Computed values

Crystal & Symmetry & Case & Method & Remark & Result & experiment \\
\hline
AsS$_2$ & P2$_1$, #4 & Mo-on-S substitution (site 8 of 8), 1 of 16 replaced & r2SCAN+rVV10 & - & unit-cell parameter a 6.968 angstrom; lattice constant b 10.27 angstrom; lattice parameter c 7.812 angstrom; mean nearest-neighbor distance d$_{NN}$ of the dopant site 2.075 angstrom; ΔV$_{atom}$/V$_{atom}$ -1.271 % & - \\
MgMnIn4Se8 & R3m & S substituting for Se (next to 3 In and 1 Mg), 1 in 16 & DFT (r2SCAN) & not the ground state & unit-cell parameter a 8.008 angstrom; lattice parameter c 19.39 angstrom; average of the 4 shortest interatomic distances from the doping site 2.627 angstrom; ΔV$_{atom}$/V$_{atom}$ -0.869 % & - \\
FeB (iron monoboride) & I4$_1$/amd, #141 & - & DFT (r2SCAN) & - & unit-cell parameter a 2.919 angstrom; lattice parameter c 15.34 angstrom; calculated density 6.777 g cm⁻³; mean nearest-neighbor separation 1.965 angstrom; average bond length from Fe to its 7 closest atoms 2.172 angstrom & FeB (Pnma): density 6.75 g/cm³ \\
kesterite Cu2ZnSnSe4 & I-4 & Cr substituting for Cu (site 1 of 2), 1 in 8 & DFT (r2SCAN) & - & unit-cell parameter a 5.725 angstrom; lattice parameter c 11.46 angstrom; average of the 4 shortest interatomic distances from the doping site 2.531 angstrom; ΔV$_{atom}$/V$_{atom}$ 1.506 % & - \\